First-principles data

Compound, System, Method, Remark, Result
Ni(111) [Fm-3m]/AlInN2(010) [Pmc21] [wurtzite (10-10)] stack, -, r2SCAN+rVV10 with HSE06 band edges, this method failed a lab check: a barrier's change between two metals on one substrate, Schottky barrier height for electrons 0.79 eV; Schottky barrier height for holes 1.73 eV
Au on In2AsP(110), -, r2SCAN with HSE06 band edges, this method failed a lab check: a barrier's change between two contacts on one III–V crystal; this method failed a lab check: a barrier's change between two nitrides or other such compounds on Si or Ge, Schottky barrier height for electrons 0.11 eV; Schottky barrier height for holes 0.64 eV
Sb(0001) on HfSiO4(101) (zircon structure), -, r2SCAN+rVV10 with HSE06 band edges, -, Schottky barrier height for electrons 4.40 eV
Na(110) [Im-3m]/InGaN2(110) [Pmc21] [wurtzite (10-10)] stack, -, r2SCAN+rVV10 with HSE06 band edges, this method failed a lab check: a barrier's change between two metals on one substrate, Schottky barrier height for electrons -0.21 eV; Schottky barrier height for holes 1.81 eV
Al in place of Si at the interface of Pt2Si(001) on Si(001), 1.69×10¹⁴ per cm², DFT-HSE06, an idealized interface; the same calculation in r2SCAN failed its lab check, ΦBn 0.53 eV; p-type Schottky barrier height 0.62 eV
LaS(100) [Fm-3m]/AgAlS2(101) [I-42d] stack, -, r2SCAN+rVV10 with HSE06 band edges, this method failed a lab check: a barrier's change between two metals on one substrate, Schottky barrier height for electrons 1.24 eV; Schottky barrier height for holes 1.95 eV
NbP(103) [I41md]/In2Si2O7(110) [C2/m] stack, -, r2SCAN+rVV10 with HSE06 band edges, this method failed a lab check: a barrier's change between two metals on one substrate, Schottky barrier height for electrons 0.80 eV; Schottky barrier height for holes 3.98 eV
film of IrGa on BP(001), -, r2SCAN with HSE06 band edges, this method failed its lab check, Schottky barrier height for electrons 1.28 eV; Schottky barrier height for holes 0.67 eV
Pt(111) [Fm-3m]/YCuS2(100) [Pnma] stack, -, r2SCAN+rVV10 with HSE06 band edges, this method failed a lab check: a barrier's change between two metals on one substrate, Schottky barrier height for electrons 1.05 eV; Schottky barrier height for holes 1.61 eV
film of TiH2 on β-Ga2O3(001), -, r2SCAN with HSE06 band edges, this method failed its lab check, Schottky barrier height for electrons 0.04 eV; Schottky barrier height for holes 4.14 eV
film of MgPd on Si(111), -, r2SCAN with HSE06 band edges, this method failed its lab check, Schottky barrier height for electrons 0.69 eV; Schottky barrier height for holes 0.43 eV
F as an interstitial at the interface of NiGe(101) on Ge(111), 1.79×10¹⁴ per cm², DFT-HSE06, another sort of site lies lower; an idealized interface; the same calculation in r2SCAN failed its lab check, ΦBn 0.63 eV; p-type Schottky barrier height 0.12 eV